Calculated properties

crystal & space group & theory & result \\
\hline
ScSi3Te6 & R3 & r2SCAN+D4 & K$_{0}$ 26 GPa \\
AlZr$_{5}$Ge$_{2}$N & Cmcm & r2SCAN meta-GGA & density 6.67 g cm⁻³; ΔE vs. competing phases 25 meV per atom; E$_{coh}$ 6.01 eV per atom; density of states at the Fermi energy 0.65 per eV per atom \\
Zr$_{2}$BaN$_{3}$ & P$\bar{3}$m1 & r2SCAN, from the optical spectrum & conduction-electron plasma energy 4.21 eV \\
AlZnSbTe & Pmn2$_{1}$ & r2SCAN+rVV10 & shear elastic modulus 28 GPa; Young modulus 72 GPa \\